Simulation summary

When an O atom (neighbours Ga at 1.82 Å (which has 4 O), Ga at 1.98 Å (5 O), In at 2.11 Å (5 O); 2.43 Å from the defect) at an O vacancy (charge +1; the missing O was bonded to 1 In and 2 Ga; nearest metals Ga at 1.8 Å, Ga at 2.0 Å, In at 2.3 Å, In at 3.3 Å and Ga at 3.5 Å) in amorphous indium-gallium oxide (1:2 In:Ga) is calculated with HSE06 on r²SCAN geometries (remark: not checked against measurements; a learned potential made the glass; it may ionize in a larger cell; this form is never the stable one in HSE06), the ¹⁷O isotropic hfcc is -81.5 MHz, the smallest-magnitude principal value of the ¹⁷O hyperfine tensor is -72.3 MHz, the principal value of A(¹⁷O) with the second-largest magnitude is -73.6 MHz and the principal ¹⁷O hyperfine coupling constant of largest magnitude is -98.4 MHz.
We ran r²SCAN+rVV10//rev-vdW-DF2 on Rh(CH3C(O)CHC(CH2)O)(C2H4)2 adsorbed on Rh(111) precovered with 15.9 Si per nm² (1.57 nm² cell) (remark: the same calculation in rev-vdW-DF2 missed its lab check on clean surfaces; the slab's lower magnetic state isn't used) and found that its formation energy w.r.t. Rh(s) + CH4(g) + H2O(g) + H2(g) is 8.41 eV.
When the reaction MoF6(g) + 7 SiHCl3(g) → MoSi2(s) + 7/2 SiCl4(g) + 3/2 SiF4(g) + 7 HCl(g) is calculated with CCSD(T) with measured sublimation enthalpies and rev-vdW-DF2's formation energy of the solid, the ΔHr at 298 K is -5.51 eV.
When the reaction Ru(tmm)(CO)3 → Ru(tmm)(CO)2* + CO (Ru(tmm)(CO)3 = tricarbonyl(trimethylenemethane)ruthenium) at a full inhibitor layer of bis(dimethylamino)dimethylsilane (bound by SiMe2(NMe2)2 + H* → SiC4H12N* + C2H7N; 1.7 per nm²) on amorphous HfO2 with 6.7 OH/nm² (1.19 nm² cell, gas at 10 Pa) is calculated with transition-state theory on ωB97M-V//r²SCAN+rVV10 (remark: not checked against measurements; one patch of a glass that a learned potential made; with estimated vibrations), the Arrhenius activation energy at 250 °C, relative to the adsorbed state is 1.68 eV, the log k (base 10, k in s⁻¹) for the surface reaction from the adsorbed state at 250 °C is -3.0, the log10 kr (reverse reaction, kr in s⁻¹) at 250 °C is 11.3, the −kB d ln k_des/d(1/T) of the gaseous product at 250 °C is 0.20 eV, the log10 of the desorption rate constant of the gaseous product in s⁻¹ at 250 °C is 12.0 and the log10 of the reactive sticking coefficient at 250 °C is -15.6.
We ran RPBE//rev-vdW-DF2 on the reaction AlH(EtCp)* → AlH* + (EtCp)* on Al/Ni-terminated NiAl(110) and found that its ETS − EIS, with the adsorbed reactant as initial state is 1.47 eV.
When the aqueous cleavage of the Si-O bond of Si(OSiH3)3-OSiH3 (a cluster model of SiO2) by HF with H3O⁺ (3 further explicit waters, etchant at 1 mol/L, its parts already together, associative path) is calculated with ωB97M-V/C-PCM//B3LYP-D4 (remark: this method missed its lab check; the change with temperature is unreliable), the log10 of the per-bond transition state theory rate in s⁻¹ at 80 °C with 1 M preformed etchant complex is -2.9.
When interstitial Ru in zinc-blende GaAs in F-43m (in its lowest form at each charge) is calculated with DFT-r2SCAN, the V_rel (q = +1, EF = VBM) is 7.8 Å³, the relaxation volume (charge state +1, electron reservoir at the CBM) is 25.6 Å³, the lowest (most negative or least positive) strain derivative of the formation energy among defect orientations, (001) biaxial tension, charge state +1, Fermi level at the valence band maximum is -76 meV/%, the largest (most positive) strain derivative of the formation energy among defect orientations, (001) biaxial tension, charge state +1, Fermi level at the valence band maximum is 30 meV/%, the strain sensitivity of the defect formation energy under [110] uniaxial tensile stress, signed minimum over orientations (q = +1, Fermi level at VBM) is -37 meV/% and the formation energy change per unit tensile strain under [110] uniaxial stress, highest value over orientations, q = +1, EF at the valence band maximum is 15 meV/%.
When slip by 1/6[11-2] on (111) in GaSb in F-43m (in the glide set, under 3% compressive strain along the plane's normal, counting the work against that constant stress) is calculated with DFT-r2SCAN (remark: not checked against measurements), the unstable stacking energy, atoms relaxed only perpendicular to the fault plane is 1234 mJ/m², the position of the unstable stacking fault as a fraction of the slip vector (normal relaxation only) is 0.5, the maximum restoring stress, relaxation along the plane normal only is 16.33 GPa and the generalised stacking fault energy at complete slip, with relaxation restricted to the normal direction is 65.3 mJ/m².